O9Sb2SrTa2 in R32, No. 155, Cu_i
functional: the study of a defect (r²SCAN+rVV10, against HSE06's band edges)
defect's formation energy in mid-gap, under the growth that favours it: 0.72 eV
mid-gap cost of interstitial Cu from its element: 0.72 eV

Ag4Li3MnSn4 in P-43m, No. 215
functional: r²SCAN
formation energy: -0.08 eV/atom

AgBr2ClGaH2Si3 in P-1, No. 2
functional: a search for surface states (r²SCAN)
computed reach of empty surface states into the gap: 0.00 eV
computed reach of filled surface states into the gap: 0.00 eV
computed part of the gap that surface states fill: 0.00 eV

AsMg2N3 in Cc, No. 9
functional: HSE06
computed band gap: 3.85 eV